HgMgTe2 in P-4m2, no. 115 by DD-r2SCANH with spin-orbit coupling => excess of the least direct gap over the band gap by DD-r2SCANH 0.00 eV
Ba2LaRh in P4/nmm, no. 129 by r2SCAN+rVV10 (remark: the magnetic order is undecided) => largest atomic moment 0.08 μB, magnetisation 0.00 T, size of the spin polarisation at Fermi level 35 %
(101)-oriented Bi3In5 surface in I4/mcm, no. 140 by DFT (LDA) (remark: perhaps lowered by a distortion) => surface energy 0.48 J/m²
GeO2 in Fdd2, no. 43 by a photodiode's simulation (drift-diffusion, with HSE06's gap and AMSET on r2SCAN's bands) (remark: for evenly absorbed light, since the calculation absorbs none) => photodiode bandwidth 0.14 GHz, saturation current density 15.5 A/cm²
SbSeSi in P-1, no. 2 by TASK => calculated excess of the least direct gap over the band gap in TASK 0.44 eV
ErFeIr in Imma, no. 74 by DFT (r2SCAN) (remark: 4f moments left out) => largest atomic moment 2.87 μB, magnetisation 0.62 T, size of the spin polarisation at Fermi level 33 %, lead of parallel spins over the best other order 9 meV per magnetic atom
In4NiPr in Cmcm, no. 63 by DFT (r2SCAN) => phonon-limited resistivity at 300 K along the best direction in r2SCAN, with any correction for spin-orbit coupling 18.45 μΩ cm
O7P2Si in P63/m, no. 176 by time-dependent r2SCAN => main peak of electron energy loss by TDDFT 26.5 eV
AsGe2Te4 in C2/m, no. 12 by r2SCAN+rVV10 => volume 28.0 Å³ per atom
MnZr4(PO4)6 in R-3 by DFT (r2SCAN) => density 3.30 g/cm³, energy above competing phases 3 meV/atom, cohesive energy 6.17 eV/atom
Cu2MoO4 in Fddd, (011) surface by r2SCAN+U => ionization potential 5.92 eV
(110)-oriented α-BW surface in I41/amd, no. 141 by DFT (r2SCAN) => work function 4.72 eV
MgP4 in P21/c, no. 14 by hybrid DFT (HSE06) => lattice thermal conductivity along a at 300 K by the Boltzmann equation in HSE06 6.73 W/(m K), lattice thermal conductivity along b at 300 K by the Boltzmann equation in HSE06 7.89 W/(m K), lattice thermal conductivity along c at 300 K by the Boltzmann equation in HSE06 8.95 W/(m K), free path beyond which half of the heat is carried at 300 K by the Boltzmann equation in HSE06 49.2 nm, mean lattice thermal conductivity with one isotope of each element at 300 K by the Boltzmann equation in HSE06 7.82 W/(m K), share of the heat-carrying phonons' scattering that is by four-phonon collisions at 300 K by the Boltzmann equation in HSE06 10.0 %
GeMn8 in Fmmm, no. 69 by r2SCAN+rVV10 (remark: the magnetic order is undecided) => largest atomic moment 3.64 μB, magnetisation 0.55 T, size of the spin polarisation at Fermi level 7 %
Na4O3Zn in Cc, no. 9 by r2SCAN+U => net moment 0.00 μB per atom
(100)-oriented GeO5SnSr surface in C2/c, no. 15 by DFT (r2SCAN) => ionization potential 6.55 eV